- 4H-SiC(11-20) surface covered with nitrided SiO₂, O atom (bonded to 2 Si at 1.61 to 1.63 Å with an angle of 156°; 5.4 Å into the amorphous SiO2 from the interface) in a stack: PBEsol ΔSCF on HSE06 geometries (remark: atoms' shifts narrowly missed their lab check; one small model of the interface) O 1s CLS vs. mean BE inside a-SiO₂ 0.14 eV, O 1s binding energy shift without final-state screening, measured from the average line inside the amorphous SiO₂ 0.15 eV, O 1s final-state shift vs. the mean BE inside the a-SiO₂ layer -0.01 eV
- InGaZnO₄ in the amorphous state, O atom (neighbours Ga at 1.84 Å (which has 4 O), Ga at 1.93 Å (4 O), Zn at 2.11 Å (5 O), In at 2.39 Å (4 O); 2.43 Å from the defect) at an O vacancy holding one H (charge +1; as H on metal; the missing O was bonded to 3 In and 1 Ga; nearest metals In at 1.9 Å, In at 2.1 Å, Ga at 2.4 Å, In at 2.4 Å and Ga at 3.3 Å): r2SCAN ΔSCF (remark: not checked against measurements; a learned potential made the glass; includes a lasting rearrangement of the glass; without the cell's charged background, about 0.2 eV higher per unit of positive charge) O 1s binding energy relative to the average for oxygen in the defect-free film 0.52 eV
- alpha-quartz silica, complex of P on the Si site and an O self-interstitial, charge -1, atom: O with 1 P at 1.58 Å and 1 Si at 1.84 Å, part of the defect: r2SCAN ΔSCF (remark: such values missed their lab check) O 1s XPS chemical shift relative to the defect-free host -2.25 eV, initial-state contribution to the O 1s core-level shift relative to the perfect crystal -1.78 eV, core-hole screening component of the oxygen 1s XPS chemical shift vs. the defect-free crystal -0.47 eV
- amorphous indium gallium zinc oxide with an atomic ratio of In:Ga:Zn = 2:1:2, O atom (neighbours Ga at 1.86 Å (which has 5 O), Ga at 1.91 Å (5 O), In at 2.15 Å (5 O)), sample 1, generated by quenching, no defect introduced: HSE06 ΔSCF on r2SCAN geometries (remark: not checked against measurements; a learned potential made the glass) O 1s binding energy relative to the average for oxygen in the defect-free film -0.32 eV
- amorphous indium gallium zinc oxide with an atomic ratio of In:Ga:Zn = 2:1:1, O atom (neighbours Ga at 1.86 Å (which has 4 O), Ga at 1.90 Å (4 O), In at 2.26 Å (6 O); 2.5 Å from the defect) at interstitial H (charge -1; as H on metal; nearest metals Ga at 1.7 Å, Ga at 1.7 Å, Ga at 2.8 Å, Ga at 3.1 Å and Zn at 3.3 Å): HSE06 ΔSCF on r2SCAN geometries (remark: not checked against measurements; a learned potential made the glass; usually not the lowest form at this charge; without the cell's charged background, about 0.2 eV higher per unit of positive charge) O 1s binding energy relative to the average for oxygen in the defect-free film -0.03 eV
- pristine tungsten (110) substrate, O atom (in Cl3MoO; bonded to Mo, and to W of the surface) of the adsorbed product of the step MoOCl4 → MoOCl3* + Cl*, adsorbate coverage of 0.88 per nm²: PBEsol ΔSCF on r2SCAN+rVV10 geometries (remark: not checked against measurements; not fully relaxed in its magnetic state; the product may have lower forms) chemical shift of the oxygen 1s binding energy relative to oxygen bonded to molybdenum in MoOCl₄ vapour, corrected by adding the work function of the adsorbate-free surface -4.01 eV
- Ga₂O₃ in the amorphous state, O atom (neighbours Ga at 1.95 Å (which has 4 O), Ga at 1.95 Å (3 O), Ga at 1.96 Å (5 O); 2.04 Å from the defect) at an O vacancy holding one H (charge -1; as H on metal; the missing O was bonded to 3 Ga; nearest metals Ga at 1.7 Å, Ga at 1.8 Å, Ga at 2.5 Å, Ga at 3.0 Å and Ga at 3.7 Å): r2SCAN ΔSCF (remark: not checked against measurements; a learned potential made the glass; metals trap two of the electrons, and in HSE06 such forms are almost never as stable as charge +1; without the cell's charged background, about 0.2 eV higher per unit of positive charge) O 1s binding energy relative to the average for oxygen in the defect-free film -0.37 eV
- amorphous In-Ga-Zn oxide (In:Ga:Zn = 5:1:6), O atom (neighbours Ga at 1.86 Å (which has 4 O), Zn at 1.99 Å (4 O), Zn at 2.00 Å (5 O), In at 2.42 Å (6 O); 2.08 Å from the defect) at an O vacancy (charge +2; the missing O was bonded to 2 In and 2 Zn; nearest metals Zn at 2.3 Å, In at 2.4 Å, Zn at 2.5 Å, In at 2.6 Å and Zn at 3.0 Å): r2SCAN ΔSCF (remark: not checked against measurements; a learned potential made the glass; without the cell's charged background, about 0.2 eV higher per unit of positive charge) O 1s binding energy relative to the average for oxygen in the defect-free film 0.55 eV
- monoclinic hafnium oxide (#14), complex of La on the Hf site and an O vacancy defect, charge +1, on the O site with 3 Hf at 2.04 to 2.14 Å, atom: O with 4 Hf at 2.10 to 2.42 Å, 2.1 Å from the defect: PBEsol ΔSCF on r2SCAN geometries (remark: such values missed their lab check) O 1s BE shift referenced to the same crystallographic site in the pristine host 0.68 eV, O 1s core-level shift with respect to the site-averaged pristine bulk value 0.91 eV